According to r2SCAN, NiB (space group Cmcm) (remark: metallic, and in good metals electrons carry most of the heat) has an electronic thermal conductivity LσT at 300 K (Wiedemann–Franz) of 75 W/mK, a B/G of 2.29, a longitudinal acoustic velocity of 7.76 km/s, a shear sound velocity of 4.07 km/s, a mean sound speed of 4.55 km/s, a θD of 681 K and a lower limit of lattice thermal conductivity of 2.2 W/mK.

At the r²SCAN+rVV10 level, calcium arsenide (Ca₃As₂) (space group R3̄c, no. 167) shows an EFG Vzz (Ca) of 3.88 ×10²¹ V/m², a η of the EFG at Ca of 0.26, an absolute value of the nuclear quadrupole coupling constant of calcium of 3.83 MHz, a Ca NQR frequency ν_NQR (highest line) of 0.815 MHz, an EFG Vzz (As) of 1.12 ×10²¹ V/m² and a η of the EFG at As of 0.00.